Calculated properties

As measured, KFe(SO4)2 (yavapaiite, C2/m) has a refractive index of 1.698 (at 589 nm, greatest principal value).
Task: estimate the r²SCAN+U shifted to the HSE06 gap result for KFe(SO4)2 in P-3.
Answer: real part of the refractive index at 589 nm with the electric field perpendicular to c 1.73 and refractive index nc at 589 nm 1.74

Task: estimate the DFT-r2SCAN result for La₂UZrN₄ in P2/m.
Answer: ΔEf -1.70 eV/atom

Task: estimate the DFT-r2SCAN result for BaNi2Ga in R-3m.
Answer: Vzz at the Ba nucleus -19.3 ×10²¹ V/m², ηQ(Ba) 0.00, magnitude of CQ(Ba) 110 MHz, position of the highest-frequency peak in the barium NQR spectrum 55.1 MHz, Vzz at the Ni nucleus 4.55 ×10²¹ V/m² and ηQ(Ni) 0.00

Q: What does DFT-r2SCAN give for Yb₃Ni₆Si₂ in Im-3m?
A: The B0 is 113 GPa.

Task: estimate the r²SCAN+rVV10 result for CsAuSiSe₃ in C2/m.
Answer: hole mass along the b-axis 0.71 m₀, hole effective mass mh* at 13° from [100] 0.87 m₀ and hole effective mass at 13° from the c* axis 1.7 m₀

Task: estimate the r²SCAN+U result for CaMn₃(P₂O₇)₂ in P2₁/c.
Answer: electron DOS mass mde 0.32 m₀, Nc at room temperature 4.5e+18 cm⁻³, CB1–CB2 separation within the CBM spin channel 0.79 eV, absolute energy difference between the majority- and minority-spin conduction band edges 0.19 eV, effective mass (holes) 20 m₀ and hole density-of-states effective mass 11 m₀

Task: estimate the r²SCAN+rVV10 result for Nb₂Se₉ in P-1.
Answer: single-crystal elastic constant C11 44.4 GPa, single-crystal elastic constant C12 13.7 GPa, single-crystal elastic constant C13 16.9 GPa, single-crystal elastic constant C22 35.2 GPa, single-crystal elastic constant C23 21.2 GPa and single-crystal elastic constant C33 42.1 GPa

Task: estimate the DFT-r2SCAN result for YPd₂Ga₅ in Immm.
Answer: (ρλ)_max (worst transport axis) 16.2 ×10⁻¹⁶ Ω m²

Task: estimate the DFT-r2SCAN result for MgPtAl₃ in Pnma.
Answer: C_abs/V of a small sphere in water (400–700 nm) 13 μm²/μm³ and C_abs/V of a small sphere in water (700–1350 nm) 3.3 μm²/μm³

Q: What does r²SCAN+rVV10 give for Cs₂(O₂)Br in C2/m?
A: The calculated energy gap is 1.02 eV.

Task: estimate the r²SCAN+rVV10 result for C12H14CuN4O4 in P21.
Answer: energy above the convex hull 204 meV/atom, crystal binding energy relative to isolated atoms 4.85 eV/atom and density ρ 1.72 g cm⁻³

Task: estimate the r²SCAN+rVV10 result for Ca₆Ge₂NS in P2₁/c.
Answer: N_3d(EF) of Ca in states/(eV·Ca atom) 0.25, N_4s(EF) of Ge in states/(eV·Ge atom) 0.005, N_4p(EF) of Ge in states/(eV·Ge atom) 1.58, N_2p(EF) of N in states/(eV·N atom) 0.098 and N_3p(EF) of S in states/(eV·S atom) 0.082